Calculated properties

formula	symmetry	system	method	result
ScAs₃Se₄Te₂	Cm, no. 8	-	rVV10	softest optical mode frequency at q = 0 (negative if unstable) 39.46 1/cm
Zn₂SnSiAs₄	I4̄2m, no. 121	+1.6% biaxial strain in the (001) plane	PET-OMAD-S (machine-learned potential)	softest optical mode frequency at q = 0 (negative if unstable) 67.60 1/cm
TaWTi	Amm2, no. 38	-	DFT-PBEsol	softest optical mode frequency at q = 0 (negative if unstable) 97.51 1/cm; electron-phonon coupling constant λ 0.703; electronic mean free path ℓ at 300 K 3.503 nm
Co2PbGe2	P-3m1	-	DFT (LDA)	softest optical mode frequency at q = 0 (negative if unstable) 18.59 1/cm
β-InSe	P63/mmc	+1% uniaxial strain along [11-20], other dimensions held	rVV10	softest optical mode frequency at q = 0 (negative if unstable) 15.64 1/cm
MnP-type IrSi	Pnma, no. 62	-	DFT-PBEsol	softest optical mode frequency at q = 0 (negative if unstable) 89.27 1/cm
Li₂BeSnSe₄	I4̄, no. 82	-	DFT-PBEsol	softest optical mode frequency at q = 0 (negative if unstable) 68.22 1/cm; relative permittivity εr (electronic contribution, averaged over directions) 6.350; mean long-wavelength refractive index 2.520; birefringence (ne − no) 0.123
GeSc₄STe₆	P3̄m1, no. 164	-	r2SCAN+rVV10	softest optical mode frequency at q = 0 (negative if unstable) 17.68 1/cm
1T-PdSe₂	P3̄m1, no. 164	at 1 GPa	HSE06+D3(BJ)	softest optical mode frequency at q = 0 (negative if unstable) 125.5 1/cm
Hg₅SSeTe₃	R3m, no. 160	-	DFT (LDA)	softest optical mode frequency at q = 0 (negative if unstable) 14.34 1/cm
MgPbHg₂S₄	Cm, no. 8	-	DFT-r2SCAN	softest optical mode frequency at q = 0 (negative if unstable) 19.30 1/cm
Ag₂AsGaO₄	P3̄m1, no. 164	-	DFT-PBEsol	softest optical mode frequency at q = 0 (negative if unstable) -94.37 1/cm